{"compound": "gaseous La(NCO)3", "system": "name: tris(isocyanato)lanthanum", "method": "ωB97M-V//ωB97X-D3(BJ)", "La 6s contribution to the orbital occupied by the extra electron at the optimized anion geometry [%]": 45, "La 5d contribution to the orbital occupied by the extra electron at the optimized anion geometry [%]": 43, "fraction of the relaxed anion's excess-electron orbital outside the occupied free-atom shells [%]": 12, "excess-electron orbital RMS radius (optimised anion) [Å]": 2.3}